DFT results

CuInO2 (#33), at p = 8 GPa / PET-OMAD-S (machine-learned potential) / H − H(P4mm) -86.96 meV/atom